Calculated properties

tetragonal Ru2CuAl3 (space group P4/mmm) | SevenNet-l3i5 (machine-learned potential) | shear modulus (Hill average) 52.20 GPa | Young's modulus (Hill average) 140.2 GPa | elastic constant C11 242.7 GPa | elastic constant C12 132.1 GPa | elastic constant C13 109.3 GPa | elastic constant C33 177.8 GPa